Calculated properties

isolated slab with 8 metal-atom layers built from bulk non-polar Pbcn Hf0.5Zr0.5O2 in the (111) orientation, indices in the a, b, c = 4.9, 5.7, 5.2 Å setting, Hf/Zr alternating plane by plane, adsorbate-free by r²SCAN+rVV10 (remark: not checked against measurements; it may have no barrier to the lower form; only metastable) => mean cation–anion bond length in cation layer 1 (numbered from the higher-vacuum-level side) 2.052 Å, mean cation–anion bond length in cation layer 2 (numbered from the higher-vacuum-level side) 2.088 Å, mean cation–anion bond length in cation layer 3 (numbered from the higher-vacuum-level side) 2.088 Å, mean cation–anion bond length in cation layer 4 (numbered from the higher-vacuum-level side) 2.089 Å, mean cation–anion bond length in cation layer 5 (numbered from the higher-vacuum-level side) 2.090 Å, mean cation–anion bond length in cation layer 6 (numbered from the higher-vacuum-level side) 2.088 Å